Computed values

crystal	system	method	remark	result
an adlayer of SiH3 on Ru(0001)	1.02 nm² cell	optB88-vdW//rev-vdW-DF2	at best metastable in rev-vdW-DF2	E_f per adsorbate at 2.0 nm⁻² (average, referenced to SiH4(g) and H2(g)) -2.35 eV; E_f per adsorbate at 2.9 nm⁻² (average, referenced to SiH4(g) and H2(g)) -2.26 eV; E_f per adsorbate at 3.9 nm⁻² (average, referenced to SiH4(g) and H2(g)) -2.22 eV; E_f per adsorbate at 4.9 nm⁻² (average, referenced to SiH4(g) and H2(g)) -2.16 eV
an adlayer of CH3CH(CH3)O on Si/Ti-terminated C54-TiSi2(131) (axes a < b < c)	1.11 nm² cell	r2SCAN+rVV10//rev-vdW-DF2	not checked against measurements; the surface itself rearranges; at best metastable in rev-vdW-DF2; a forced packing, past saturation; may be far too high, as forms that rebuild the surface were set aside	adlayer energy of formation normalized per adsorbate, 7.2 adsorbates per nm², reference gases CH4, H2O and H2 2.26 eV